Calculated properties

r2SCAN+rVV10 on rev-vdW-DF2 geometries predicts that an ordered monolayer of the carboxylic acid C8H8O2 (R-COOH → RCOO* + ½ H2, R = benzyl) on unmodified cobalt (0001) (3.81 molecules per nm², 2 per cell) (remark: this kind of calculation missed its lab check; such changes were mostly too negative) has a Φ_coated − Φ_uncoated of -1.28 eV.
DD-RSH-CAM predicts that the Re_Zn defect in sphalerite ZnSe has a zero-phonon line for electron capture in charge state +2 of 2.41 eV, a relaxation energy for electron capture in charge state +2 of 0.24 eV, an average vibrational quantum for electron capture by a centre of charge +2 of 24 meV, a S (Huang–Rhys, lower bound) for e⁻ capture at q = +2 of 10.1, a classical NMP barrier (e⁻ capture, initial charge state +2) of 4.80 eV and an emission peak energy for radiative electron capture in charge state +2 of 2.16 eV.
ωB97M-V//ωB97X-D3(BJ) predicts that the gas-phase oxidative addition of H₂O to Cu(acac) giving CuH(acac)(OH) (acac: acetylacetonate) (remark: this method missed its lab check on activation energies) has a singlet TS enthalpy relative to isolated reactants (T = 298 K) of 109.0 kJ/mol.
RPBE//rev-vdW-DF2 gives the reaction PF* → F* + P* on Al/Ru-terminated RuAl(110) a forward activation barrier from the adsorbed reactant of 0.11 eV.
DD-r2SCAN predicts that the Va_Zr defect in zircon (ZrSiO₄) (net spin 1 μB at charge -3 and 0 μB at charge -4) (remark: one charge is never the lowest (negative U)) has an E(−4/−3) - E_VBM of 2.60 eV and an E_CBM - E(−4/−3) of 5.08 eV.
DFT (PBEsol) predicts that interstitial Sb in BN [F-43m] (in the lowest form on its migration path) (remark: a rival form or path lies close; not checked against measurements) has a relaxation volume in charge state -1 with the Fermi level at the valence band maximum of 28.9 Å^3 and a relaxation volume in charge state -1 with the Fermi level at the conduction band minimum of 28.5 Å^3.
r2SCAN meta-GGA predicts that a Ga atom (bonded to 4 O; 3.83 Å from the defect) at an O vacancy holding two H (charge +2; as one H on metal and a hydroxyl; the missing O was bonded to 2 In and 2 Ga; nearest metals Ga at 1.9 Å, Ga at 2.4 Å, In at 2.5 Å, In at 3.0 Å and In at 3.4 Å) in amorphous In-Ga-Zn oxide (In:Ga:Zn = 2:3:1) (remark: such values missed their lab check; a learned potential made the glass) has a quadrupole interaction constant C_Q of the ⁷¹Ga nucleus of -19.8 MHz and a quadrupolar asymmetry of 0.66.
r2SCAN meta-GGA gives an O atom (bonded to 3 Ga; 2.75 Å from the defect) at interstitial H (charge +1; as a hydroxyl; nearest metals Ga at 2.4 Å, Ga at 2.7 Å, Ga at 3.1 Å, Ga at 3.3 Å and Ga at 3.3 Å) in Ga₂O₃ in the amorphous phase (remark: such values missed their lab check; a learned potential made the glass) a ¹⁷O quadrupole coupling constant (C_Q) of 6.14 MHz and a quadrupolar asymmetry of 0.14.
HSE06 hybrid DFT gives a nearest-neighbor Mg_Hf–W_Hf pair in m-HfO₂ (charge -1, spin 1/2, about C1 symmetry, nucleus: W with 7 O at 1.86 to 2.22 Å, part of the defect and with the most spin) a ∫(ρ↑ − ρ↓) dV over the atom's Voronoi cell of 0.760 electrons, an integrated s spin density inside the atomic PAW sphere of 0.042 electrons, a l = 1 component of the spin population in the atom's PAW sphere of 0.003 electrons, a d-orbital spin population in the atom's PAW sphere of 0.733 electrons and a f-orbital spin population in the atom's PAW sphere of 0.001 electrons.
LAK on r2SCAN geometries gives a Ga atom (neighbours O at 1.78, 1.90 and 1.97 Å; H at 1.54 Å; nearest metal Ga at 2.94 Å; 1.54 Å from the defect) at an O vacancy with one H 4.3 Å away (charge +1; as H on metal; the missing O was bonded to 1 In and 2 Ga; the metals nearest to the vacant site are Ga at 1.9 Å, In at 2.0 Å, Ga at 2.3 Å, In at 2.9 Å and Ga at 3.5 Å) in amorphous In-Ga mixed oxide with a molar In-to-Ga ratio of 1:2 (remark: such values missed their lab check; a learned potential made the glass) a quadrupole interaction constant C_Q of the ⁷¹Ga nucleus of -31.3 MHz and a quadrupolar asymmetry of 0.76.
HSE06 hybrid DFT predicts that thulium-doped Hf₀.₅Zr₀.₅O₂ in the polar Pca2_1 phase, Tm on 12.5% of cation sites with compensating V_O on 3.12% of O sites (stress-free, one quasi-random Hf14Zr14Tm4O62 cell) (remark: not checked against measurements) has a mean optical dielectric constant of 4.41.
harmonic transition-state theory on optB88-vdW//rev-vdW-DF2 gives CH₃CH(CH₃)OH* → CH₃C(CH₃)OH* + H* on Mo(110) already carrying 3.6 × 10¹⁴ PF₃/cm² (1.12 nm² cell) (remark: the same calculation in rev-vdW-DF2 missed its lab check on clean surfaces' barriers; may be too fast, as any rise to the separated fragments isn't counted) a base-10 logarithm of the forward reaction rate constant in s⁻¹ at 200 °C of 2.2, a base-10 logarithm of the forward reaction rate constant in s⁻¹ at 300 °C of 4.0 and a base-10 logarithm of the forward reaction rate constant in s⁻¹ at 400 °C of 5.2.